Calculated properties

- La-doped tetragonal ZrO$_{2}$ (P42/nmc, 12.5% cation substitution, 3.12% of O sites vacant for charge compensation) with dopants sequentially filling adjacent cation planes perpendicular to the b axis of the polar phase, stress-free, Zr28La4O62 cell: HSE (remark: not checked against measurements; the tetragonal cell is distorted, and is tetragonal only on average) min(a$_{pc}$, b$_{pc}$, c$_{pc}$) 5.157 Å, intermediate edge length of the pseudocubic cell 5.177 Å, longest pseudocubic lattice constant 5.205 Å
- t-ZrO$_{2}$:Ga (P42/nmc) with 6.25% Ga on the cation sublattice and 1.56% charge-compensating V_O on the O sublattice, clamped to the polar phase's (001) plane at 0% biaxial strain, in its own lowest orientation, one quasi-random Zr30Ga2O63 cell: GGA-PBEsol (remark: not checked against measurements) min(a$_{pc}$, b$_{pc}$, c$_{pc}$) 5.041 Å, intermediate edge length of the pseudocubic cell 5.055 Å, longest pseudocubic lattice constant 5.247 Å
- t-ZrO$_{2}$:Sr (P42/nmc) with 6.25% Sr on the cation sublattice and 3.12% charge-compensating V_O on the O sublattice, clamped to the polar phase's (001) plane at 0% biaxial strain, in its own lowest orientation, one quasi-random Zr30Sr2O62 cell: r²SCAN (remark: not checked against measurements; the tetragonal cell is distorted, and is tetragonal only on average) min(a$_{pc}$, b$_{pc}$, c$_{pc}$) 5.079 Å, intermediate edge length of the pseudocubic cell 5.146 Å, longest pseudocubic lattice constant 5.310 Å
- t-ZrO$_{2}$:Al (P42/nmc) with 6.25% Al on the cation sublattice and 1.56% charge-compensating V_O on the O sublattice, stress-free, one quasi-random Zr30Al2O63 cell: r²SCAN+rVV10 (remark: not checked against measurements) min(a$_{pc}$, b$_{pc}$, c$_{pc}$) 5.064 Å, intermediate edge length of the pseudocubic cell 5.065 Å, longest pseudocubic lattice constant 5.192 Å
- antipolar Hf$_{0.5}$Zr$_{0.5}$O$_{2}$ (orthorhombic, Pbca, No. 61) with cation-site occupancies of 12.5% La and 6.25% Si and a compensating O-site vacancy fraction of 3.12%, stress-free, one quasi-random Hf13Zr13La4Si2O62 cell: r²SCAN+rVV10 (remark: not checked against measurements) min(a$_{pc}$, b$_{pc}$, c$_{pc}$) 5.071 Å, intermediate edge length of the pseudocubic cell 5.145 Å, longest pseudocubic lattice constant 5.297 Å
- tetragonal (P42/nmc) HfO2 with Gd on 6.25% of the cation sites and Nb on 6.25% of the cation sites, stress-free, one quasi-random Hf28Gd2Nb2O64 cell: HSE (remark: not checked against measurements; the tetragonal cell is distorted, and is tetragonal only on average) min(a$_{pc}$, b$_{pc}$, c$_{pc}$) 5.085 Å, intermediate edge length of the pseudocubic cell 5.100 Å, longest pseudocubic lattice constant 5.204 Å
- P21/c monoclinic HfO$_{2}$ with cation-site Ta (3.12%) and anion-site N (1.56%), stress-free, one quasi-random Hf31TaO63N cell: GGA-PBEsol (remark: not checked against measurements) min(a$_{pc}$, b$_{pc}$, c$_{pc}$) 5.093 Å, intermediate edge length of the pseudocubic cell 5.171 Å, longest pseudocubic lattice constant 5.272 Å
- Sn-doped t-Hf$_{0.5}$Zr$_{0.5}$O$_{2}$ (P42/nmc) with 6.25% cation substitution and 3.12% of O sites vacant, the vacancies left uncompensated, stress-free, one quasi-random Hf15Zr15Sn2O62 cell: r²SCAN+rVV10 (remark: not checked against measurements) min(a$_{pc}$, b$_{pc}$, c$_{pc}$) 5.073 Å, intermediate edge length of the pseudocubic cell 5.075 Å, longest pseudocubic lattice constant 5.194 Å
- polar orthorhombic (Pca21) Hf0.5Zr0.5O2 with Sc on 6.25% of the cation sites and compensating vacancies on 1.56% of the O sites, clamped to the polar phase's (111) plane at -1% biaxial strain, in its own lowest orientation, one quasi-random Hf15Zr15Sc2O63 cell: DFT-LDA (remark: not checked against measurements) min(a$_{pc}$, b$_{pc}$, c$_{pc}$) 4.983 Å, intermediate edge length of the pseudocubic cell 5.011 Å, longest pseudocubic lattice constant 5.161 Å
- monoclinic (P21/c) HfO2 with N on 3.12% of the anion sites and compensating vacancies on 1.56% of the O sites, clamped to the polar phase's (111) plane at +2% biaxial strain, in its own lowest orientation, Hf32O61N2 cell: r²SCAN+rVV10 (remark: not checked against measurements) min(a$_{pc}$, b$_{pc}$, c$_{pc}$) 4.941 Å, intermediate edge length of the pseudocubic cell 5.107 Å, longest pseudocubic lattice constant 5.297 Å
- t-HfO$_{2}$:Sc (P42/nmc) with 6.25% Sc on the cation sublattice and 1.56% charge-compensating V_O on the O sublattice, clamped to the polar phase's (111) plane at +2% biaxial strain, in its own lowest orientation, one quasi-random Hf30Sc2O63 cell: r²SCAN (remark: not checked against measurements; the tetragonal cell is distorted, and is tetragonal only on average) min(a$_{pc}$, b$_{pc}$, c$_{pc}$) 5.086 Å, intermediate edge length of the pseudocubic cell 5.092 Å, longest pseudocubic lattice constant 5.218 Å
- antipolar orthorhombic (Pbca) HfO$_{2}$ doped with 6.25 cat.% Si, clamped to the polar phase's (001) plane at +2% biaxial strain, in its own lowest orientation, one quasi-random Hf30Si2O64 cell: DFT-LDA (remark: not checked against measurements) min(a$_{pc}$, b$_{pc}$, c$_{pc}$) 4.858 Å, intermediate edge length of the pseudocubic cell 5.047 Å, longest pseudocubic lattice constant 5.311 Å
- monoclinic (P21/c) ZrO$_{2}$ where La and Al occupy 6.25% and 6.25% of the cation sites and compensating vacancies occupy 3.12% of the O sites, stress-free, one quasi-random Zr28La2Al2O62 cell: HSE (remark: not checked against measurements) min(a$_{pc}$, b$_{pc}$, c$_{pc}$) 5.182 Å, intermediate edge length of the pseudocubic cell 5.206 Å, longest pseudocubic lattice constant 5.306 Å
- monoclinic (P21/c) ZrO$_{2}$ where Al and Ga occupy 6.25% and 6.25% of the cation sites and compensating vacancies occupy 3.12% of the O sites, stress-free, one quasi-random Zr28Al2Ga2O62 cell: GGA-PBEsol (remark: not checked against measurements) min(a$_{pc}$, b$_{pc}$, c$_{pc}$) 5.102 Å, intermediate edge length of the pseudocubic cell 5.154 Å, longest pseudocubic lattice constant 5.289 Å
- ZrO$_{2}$ with the monoclinic P21/c structure and dual cation substitution by Sr (3.12%) and W (3.12%), stress-free, one quasi-random Zr30SrWO64 cell: r²SCAN (remark: not checked against measurements) min(a$_{pc}$, b$_{pc}$, c$_{pc}$) 5.165 Å, intermediate edge length of the pseudocubic cell 5.237 Å, longest pseudocubic lattice constant 5.330 Å
- monoclinic (P21/c) Hf0.5Zr0.5O2 with Y on 6.25% of the cation sites and compensating vacancies on 1.56% of the O sites, clamped to the polar phase's (001) plane at +1% biaxial strain, in its own lowest orientation, one quasi-random Hf15Zr15Y2O63 cell: GGA-PBEsol (remark: not checked against measurements) min(a$_{pc}$, b$_{pc}$, c$_{pc}$) 5.100 Å, intermediate edge length of the pseudocubic cell 5.264 Å, longest pseudocubic lattice constant 5.306 Å
- tetragonal (P42/nmc) Hf$_{0.5}$Zr$_{0.5}$O$_{2}$ co-doped with Al on 3.12% and Sc on 3.12% of the cation sites, with compensating vacancies on 1.56% of the O sites, stress-free, one quasi-random Hf15Zr15AlScO63 cell: r²SCAN (remark: not checked against measurements; the tetragonal cell is distorted, and is tetragonal only on average) min(a$_{pc}$, b$_{pc}$, c$_{pc}$) 5.072 Å, intermediate edge length of the pseudocubic cell 5.083 Å, longest pseudocubic lattice constant 5.195 Å
- non-polar orthorhombic (Pbcn) HfO2 with La on 3.12% of the cation sites, Al on 3.12% of the cation sites and compensating vacancies on 1.56% of the O sites, stress-free, one quasi-random Hf30LaAlO63 cell: r²SCAN (remark: not checked against measurements) min(a$_{pc}$, b$_{pc}$, c$_{pc}$) 4.916 Å, intermediate edge length of the pseudocubic cell 5.213 Å, longest pseudocubic lattice constant 5.701 Å
- P42/nmc tetragonal ZrO$_{2}$:(Y,F), Y on 12.5% of cation sites, F on 6.25% of anion sites, stress-free, one quasi-random Zr28Y4O60F4 cell: DFT-LDA (remark: not checked against measurements) min(a$_{pc}$, b$_{pc}$, c$_{pc}$) 5.073 Å, intermediate edge length of the pseudocubic cell 5.077 Å, longest pseudocubic lattice constant 5.138 Å
- antipolar orthorhombic (Pbca) Hf$_{0.5}$Zr$_{0.5}$O$_{2}$ doped with 6.25 cat.% Si, clamped to the polar phase's (111) plane at 0% biaxial strain, in its own lowest orientation, one quasi-random Hf15Zr15Si2O64 cell: r²SCAN+rVV10 (remark: not checked against measurements) min(a$_{pc}$, b$_{pc}$, c$_{pc}$) 5.018 Å, intermediate edge length of the pseudocubic cell 5.059 Å, longest pseudocubic lattice constant 5.218 Å
- monoclinic (P21/c) Hf$_{0.5}$Zr$_{0.5}$O$_{2}$ where Gd and Ga occupy 6.25% and 6.25% of the cation sites and compensating vacancies occupy 3.12% of the O sites, stress-free, one quasi-random Hf14Zr14Gd2Ga2O62 cell: r²SCAN (remark: not checked against measurements) min(a$_{pc}$, b$_{pc}$, c$_{pc}$) 5.154 Å, intermediate edge length of the pseudocubic cell 5.190 Å, longest pseudocubic lattice constant 5.323 Å
- antipolar orthorhombic (Pbca) HfO2 with Al on 6.25% of the cation sites and compensating vacancies on 1.56% of the O sites, with the dopants filling adjacent cation planes in turn, normal to the polar phase's c axis, stress-free, Hf30Al2O63 cell: r²SCAN+rVV10 (remark: not checked against measurements) min(a$_{pc}$, b$_{pc}$, c$_{pc}$) 4.978 Å, intermediate edge length of the pseudocubic cell 5.033 Å, longest pseudocubic lattice constant 5.190 Å
- monoclinic (P21/c) HfO2 with Zr on 25% of the cation sites, stress-free, one quasi-random Hf24Zr8O64 cell: HSE min(a$_{pc}$, b$_{pc}$, c$_{pc}$) 5.133 Å, intermediate edge length of the pseudocubic cell 5.180 Å, longest pseudocubic lattice constant 5.307 Å
- Ge-doped t-Hf$_{0.5}$Zr$_{0.5}$O$_{2}$ (P42/nmc, 6.25% Ge on cation sites), clamped to the polar phase's (001) plane at 0% biaxial strain, in its own lowest orientation, one quasi-random Hf15Zr15Ge2O64 cell: GGA-PBEsol (remark: not checked against measurements; the tetragonal cell is distorted, and is tetragonal only on average) min(a$_{pc}$, b$_{pc}$, c$_{pc}$) 5.014 Å, intermediate edge length of the pseudocubic cell 5.057 Å, longest pseudocubic lattice constant 5.267 Å